Compound  Symmetry  System  Method  Remark  Result
zirconium disilicide  Cmcm  site-exchange disorder, degree of long-range order η = 0.49, 1 for perfect order, 0 for a random alloy  DFT (PBEsol)  the lattice partly rebuilt itself on relaxing; a cell changed shape, which a film might not allow; not fully relaxed  ρ 4.79 g/cc; relative volume difference from the pristine crystal with the same number of sites (uncertain by 0.5 percentage points or more) 4.5 %
Ti54Si36C10 in amorphous form  -  amorphized by a melt-quench cycle  DFT (PBEsol)  some light atoms bonded to each other; a learned potential made the glass  mass density 4.34 g/cc
tetragonal (P42/nmc) Hf0.5Zr0.5O2 co-doped with 6.25 at.% Mg and 12.5 at.% Nb (cation basis)  -  zero stress, one Hf13Zr13Nb4Mg2O64 special quasirandom structure (SQS)  r2SCAN+rVV10  the tetragonal cell is distorted, and is tetragonal only on average  mass density 7.750 g/cc; effective frequency of the polar lattice vibrations 214 cm^-1
CoSi2  Fm-3m  randomly placed Zn atoms on Co sites, 5.8 per 100 lattice sites, or 17% of the Co sites  DFT (PBEsol)  -  ρ 4.97 g/cc; relative volume difference from the pristine crystal with the same number of sites (uncertain by 0.5 percentage points or more) 3.5 %
Ti60W15N25 in amorphous form  -  amorphized by a melt-quench cycle  DFT (PBEsol)  a learned potential made the glass  mass density 7.43 g/cc
monoclinic (P21/c) Hf0.5Zr0.5O2 with Gd on 6.25% and Ti on 3.12% of cation sites and compensating vacancies on 1.56% of O sites  -  zero stress, one Zr15Hf14Gd2TiO63 special quasirandom structure (SQS)  r2SCAN+rVV10  -  mass density 7.766 g/cc; effective frequency of the polar lattice vibrations 341 cm^-1
Hf0.5Zr0.5O2:Tm (Pca2₁, 6.25% cation-site substitution, 1.56% of O sites vacant for charge balance)  -  zero stress, one Hf15Zr15Tm2O63 special quasirandom structure (SQS)  r2SCAN+rVV10  -  mass density 8.277 g/cc; effective frequency of the polar lattice vibrations 304 cm^-1
GaN (wurtzite), Zn content 12.5% and Ge content 12.5% of cation sites  -  zero stress, one Ga36Zn6Ge6N48 special quasirandom structure (SQS)  r2SCAN+rVV10  -  mass density 6.112 g/cc; effective polar phonon frequency perpendicular to c 537 cm^-1; effective polar phonon frequency along c 516 cm^-1
solid Al2(C6H14NO)2(tBu)4 (C6H14NO has SMILES CC(C)(C)NCC[O-])  -  hypothetical P21/c molecular crystal with 2 formula units in the primitive cell, packing taken from the Ga analog  rev-vdW-DF2  -  ρ 1.032 g/cc; length of the unique-axis lattice vector 17.041 Å
rhodium  Fm-3m  random distribution of Mo on the Rh sublattice, 2.9 defects per 100 lattice sites  DFT (PBEsol)  -  ρ 12.6 g/cc; relative volume difference from the pristine crystal with the same number of sites (uncertain by 0.5 percentage points or more) 0.4 %